DFT results

compound; system; method; remark; result
hafnon (hafnium(IV) silicate); F_O defect, M_tot = 1 μ_B at q = 0, M_tot = 0 μ_B at q = -1; DD-r2SCAN; one charge is never the lowest (negative U); "offset ΔQ of the potential energy curve minima for charge states 0 and -1 2.50 amu^½ Å; largest atomic displacement between the 0 and -1 charge states 0.18 Å"
corundum (aluminum(III) oxide); Tc_Al defect, M_tot = 1 μ_B at q = +3, M_tot = 2 μ_B at q = +2; HSE06 hybrid DFT; -; "offset ΔQ of the potential energy curve minima for charge states +3 and +2 1.11 amu^½ Å; largest atomic displacement between the +3 and +2 charge states 0.12 Å"
single O vacancy in the near-interface region of an amorphous SiO₂/(2̄01)-oriented β-Ga₂O₃ structure; 6.1 Å from interface 2 on the β-Ga₂O₃ side, 4-fold Ga-coordinated site; HSE06 hybrid DFT; "one site in one model; not converged with the cell's size; an unsure charge correction; this method missed its lab check; includes rebonding"; total mass-weighted displacement, +2/0 19.7 amu^½ Å
gallium monoarsenide; Au_Ga defect, M_tot = 1 μ_B at q = -1, M_tot = 0 μ_B at q = -2; DD-r2SCAN; -; "offset ΔQ of the potential energy curve minima for charge states -1 and -2 2.33 amu^½ Å; largest atomic displacement between the -1 and -2 charge states 0.08 Å"